DFT results

At the DFT (r2SCAN) level, a Na atom occupying a Li lattice site in cubic CdF6LiRb2 [Fm-3m] (1 of 4 replaced) shows an a-axis lattice constant of 8.478 Å, a mean distance between the dopant and its 6 nearest neighbours of 2.166 Å and a change in average atomic volume of 2.986 %. At the DFT (r2SCAN) level, hexagonal C3Hf4Sb [P63/mmc] shows an a-axis lattice constant of 3.344 Å and a unit-cell parameter c of 24.54 Å. At the DFT (r2SCAN) level, tetragonal BaIn5Pt [P4/mmm] shows an a-axis lattice constant of 4.845 Å and a unit-cell parameter c of 7.847 Å. According to DFT (r2SCAN), a Mn atom occupying an Ag lattice site (3-fold site) in trigonal Ag5Bi2O6 [P-31m] (1 of 15 replaced) has an a-axis lattice constant of 6.022 Å, a unit-cell parameter c of 6.598 Å, a mean distance between the dopant and its 3 nearest neighbours of 1.701 Å and a change in average atomic volume of 0.409 %. According to DFT (r2SCAN), an Au atom occupying a Pd lattice site (site 3 of 3) in rhombohedral Pd5Pt3 [R-3m] (1 of 20 replaced) has an a-axis lattice constant of 5.538 Å, a unit-cell parameter c of 13.64 Å, a mean distance between the dopant and its 12 nearest neighbours of 2.792 Å and a change in average atomic volume of 0.520 %. At the hybrid DFT (HSE06) level, trirutile-type F6GeLi2 shows an a-axis lattice constant of 4.598 Å, a unit-cell parameter c of 8.827 Å, a density of 3.568 g/cm3, an average nearest-neighbor distance of 1.852 Å and a shortest interatomic contact of 1.800 Å. At the r²SCAN+rVV10 level, a Te atom occupying a Se lattice site in trigonal CoSe [P-3m1] (1 of 18 replaced) shows an a-axis lattice constant of 3.695 Å, a unit-cell parameter c of 6.179 Å, a mean distance between the dopant and its 4 nearest neighbours of 2.444 Å and a change in average atomic volume of 1.304 %. According to DFT (r2SCAN), a Ga atom occupying a Si lattice site in tetragonal CCeMo2Si2 [P4/mmm] (1 of 8 replaced) has an a-axis lattice constant of 4.214 Å, a unit-cell parameter c of 5.361 Å, a mean distance between the dopant and its 5 nearest neighbours of 2.595 Å and a change in average atomic volume of 0.622 %. At the DFT (r2SCAN) level, a Fe atom occupying a Mn lattice site in tetragonal Ga2MnO4 [I-4] (1 of 5 replaced) shows an a-axis lattice constant of 4.725 Å, a unit-cell parameter c of 8.422 Å, a mean distance between the dopant and its 4 nearest neighbours of 2.008 Å and a change in average atomic volume of -0.401 %. According to hybrid DFT (HSE06), Cs substituting for Ba (6-fold site) in Ba2TiO4 [P21/c] (1 in 8) has an a-axis lattice constant of 6.169 Å, a b lattice parameter of 7.777 Å, a unit-cell parameter c of 12.03 Å, a mean distance between the dopant and its 6 nearest neighbours of 3.055 Å and a change in average atomic volume of 2.153 %. At the DFT (PBEsol) level, As substituting for P in FePO4 [C2] (1 in 4) shows an a-axis lattice constant of 7.357 Å, a b lattice parameter of 7.713 Å, a unit-cell parameter c of 5.203 Å, a mean distance between the dopant and its 4 nearest neighbours of 1.696 Å and a change in average atomic volume of 1.412 %. At the DFT (r2SCAN) level, a Mo atom occupying a Sb lattice site in rhombohedral Cd2O6SbY [R3] (1 of 4 replaced) shows an a-axis lattice constant of 5.596 Å, a unit-cell parameter c of 14.53 Å, a mean distance between the dopant and its 6 nearest neighbours of 1.979 Å and a change in average atomic volume of -0.198 %. According to DFT (r2SCAN), a Pb atom occupying a Sb lattice site in tetragonal AgCuSb [P4/nmm] (1 of 8 replaced) has an a-axis lattice constant of 4.238 Å, a unit-cell parameter c of 6.334 Å, a mean distance between the dopant and its 9 nearest neighbours of 2.948 Å and a change in average atomic volume of 0.757 %. According to rVV10, a Cr atom occupying a Nb lattice site (site 1 of 2) in trigonal MoNb2S8Zr [P3m1] (1 of 6 replaced) has an a-axis lattice constant of 3.377 Å, a unit-cell parameter c of 24.58 Å, a mean distance between the dopant and its 6 nearest neighbours of 2.424 Å and a change in average atomic volume of -1.073 %. At the DFT (PBEsol) level, Ga substituting for Si (next to 6 Ca and 3 Sr) in SrCaSi [P31m] (1 in 9) (remark: doubtful: the k-mesh, or the interpolation on it, may be too coarse) shows an a-axis lattice constant of 8.009 Å, a unit-cell parameter c of 4.802 Å, a mean distance between the dopant and its 9 nearest neighbours of 3.232 Å and a change in average atomic volume of 0.905 %. At the DFT (r2SCAN) level, a Sn atom occupying a Mn lattice site in rhombohedral F6MnNi [R-3] (1 of 4 replaced) shows an a-axis lattice constant of 4.946 Å, a unit-cell parameter c of 13.34 Å, a mean distance between the dopant and its 6 nearest neighbours of 1.964 Å and a change in average atomic volume of 3.186 %.